Within RPBE, InAlGaScO6 [R3] (remark: doubtful: it includes the strain energy of another functional's geometry) is found to have an energy of mixing from ScGaAl2O6 and ScGaIn2O6 in the R3 structure of 16.10 meV/atom.